Crystal	Symmetry	Case	Functional	Remark	Result	experiment
Cs2NbSbO6	Fm-3m	-	rSCAN	-	electron effective mass m* 0.33 m0	-
IrPdGe	P4/nmm	Bi replacing Ge, 1 in 8	r2SCAN	-	substitution energy E_sub 1.14 eV	-
HfSnGe2O8	C2	neutral Ge vacancy (site 1 of 2), 24-atom cell	HSE06@PBE	-	calculated energy of the lowest unoccupied state relative to the highest occupied state 2.172 eV; net spin magnetisation per cell 4 μ_B; maximum site-projected spin moment 0.449 μ_B	-
InSbSe3	-	free-standing 2D crystal	PBE	-	ionization potential (IP) 5.35 eV	-
NaGa4	-	(100) film, about 8 Å thick, with In for the outermost Ga	PBEsol	doubtful	density of states within about 0.2 eV of the Fermi energy 0.313 states/eV per atom	-
3R-indium monoselenide	-	free-standing 2D crystal, 1 layer	MS2	-	ionization potential (IP) 6.20 eV	-
CoPdSi2	P2_1	(001) facet, 13.8 Å film	PET-OMat-S (machine-learned potential)	-	γ_surf 1.07 J/m2	-
Ge2NBr	Pmn2_1	free-standing 2D crystal, 1 layer	LDA	-	calculated lowest direct band-gap energy E_dir 1.111 eV	-
Ge2BiSbTe5	Cm	(010) facet, 12.3 Å film	HSE06	doubtful: differences from other cells or methods may come from unequal k-meshes, smearings or other settings	calculated energy gap 1.21 eV	-
In3GaSe3S	P3m1	under -1.5% of biaxial strain in the (0001) plane (on the ordered crystal's own axes)	PBE+D3(BJ)	-	calculated maximum gap around the Fermi energy 0.740 eV; calculated energy of the lowest unoccupied state relative to the highest occupied state 0.740 eV	-
Pb2STe	R-3m	-	PBEsol	-	lattice parameter a 4.364 Å; c-axis length 21.33 Å	-
titanium arsenide	P6_3/mmc	(11-20) facet, 3.6 Å film	PET-OMat-S (machine-learned potential)	-	γ_surf 0.89 J/m2	-
tetragonal tungsten disilicide	I4/mmm	(110) facet, 11.3 Å film	PBE	-	WF 4.29 eV	WSi2 (I4/mmm): work function 4.7 eV (approximate mid-value of reported values)
TiTaSi4	F222	(110) facet, 4.2 Å film	PBE	-	average nearest-neighbor distance 2.519 Å; separation of the film's two opposite outermost atomic planes 2.342 Å; shortest interatomic distance 2.474 Å	-
Si9C	R3m	B substituting for C, 1 in 4	PET-MAD-S 1.6 (machine-learned potential)	-	substitution energy E_sub -1.08 eV	-
MgSnGeO5	Amm2	-	rigid-ion Morse (force field)	-	GH 76.22 GPa; Young's modulus (Voigt–Reuss–Hill average) 199.3 GPa; Hill-averaged Poisson ratio 0.307; isotropic aggregate VP 7.260 km/s; isotropic aggregate VS 3.830 km/s; θD^el 559.8 K	-
TiTaGe2Si2	C2	-	r2SCAN	-	density of states within about 0.2 eV of the Fermi energy 0.275 states/eV per atom	-
Si4Ge3C	P-43m	P replacing Ge, 1 in 12	PBEsol	-	density of states within about 0.4 eV of the Fermi energy 0.141 states/eV per atom	-
ScInN2	R-3m	(11-20) facet, 9.9 Å film	HSE06	-	calculated lowest direct band-gap energy E_dir 1.302 eV	-
MgSiO3	C2/m	-	HSE06@PBE	-	calculated lowest direct band-gap energy E_dir 6.299 eV	MgSiO3 (enstatite, Pbca): band gap 8.8 eV (300 K, normal-incidence specular reflectance)
Zr3CN2	P-3m1	-	optB88-vdW	doubtful: it includes the strain energy of another functional's geometry	formation energy from the elements -1.68 eV/atom	-
AuAg3	R-3m	(11-20) facet, 4.4 Å film	PBE	-	γ_surf 0.90 J/m2	-
CuAu2	C2/c	(001) facet, 4.6 Å film	LDA	-	density of states within about 0.2 eV of the Fermi energy 0.301 states/eV per atom	-
RuNi2Si3	P-4m2	-	PBEsol	-	mean atomic volume 13.2 A^3/atom	-